## CsK3Ag4O4 [Imm2]
mBJ results
harmonic mean of the directional hole effective masses: 1.731 m_0

## Hf2ZrTiN4Br4 [Fmm2], sheet, 2 layers
r2SCAN+D3(BJ) results
harmonic mean of the directional hole effective masses: 0.395 m_0

## Ti4Ca2SrBaO12 [I4/mmm]
DFT (r2SCAN) results
remark: doubtful
harmonic mean of the directional hole effective masses: 1.191 m_0

## lutetium scandium nickel antimonide LuScNi2Sb2 [R3m]
DFT-PBEsol results
remark: doubtful: the gap is so narrow that the bands may be inverted
harmonic mean of the directional hole effective masses: 0.297 m_0